Crystal  System  Method  q_ads (Bader, net) [e]  ΔWF on adsorption [eV]
Hf(OEt)4 adsorbed on bare TiN(100)  coverage 0.56 per nm², intact  r2SCAN+rVV10  -0.45  -0.53